First-principles data

Calculations on an In atom (bonded to 6 O; 3.73 Å from the defect) at an O vacancy holding one H (charge +1; as H on metal; the missing O was bonded to 2 In and 2 Ga; nearest metals Ga at 1.9 Å, In at 2.2 Å, Ga at 2.6 Å, In at 2.8 Å and In at 3.5 Å) in amorphous InGaZnO4 (cooled at 270 K/ps) with HSE06 on r2SCAN geometries (remark: such values missed their lab check, which had only other elements; a learned potential made the glass; the sign means little, as η is near 1) yield a ¹¹⁵In nuclear quadrupole coupling constant (C_Q) of -260 MHz.